DFT results

According to DFT-LDA, GaAlN2 [C2/m, No. 12] (remark: doubtful: it includes the strain energy of another functional's geometry) has a heat of formation of -0.98 eV atom⁻¹.
According to rVV10, CCl2F3I [Cmce] (+2.4% uniaxial strain along [001], other dimensions held) has a harmonic average of the effective mass of holes over crystal directions of 1.322 m₀, an energy difference ΔE with respect to the unstrained lattice of 0.704 meV/atom and a uniaxial stress σ (positive in tension) of 0.452 GPa.
According to BEEF-vdW, GaBPAs [R3m, No. 160] (remark: without LO-TO splitting) has an ω_max(Γ) of 696 1/cm.
According to GW (G₀W₀@PBEsol), PbCd4Te5 [R3m, No. 160] has a theoretical energy band gap of 1.40 eV.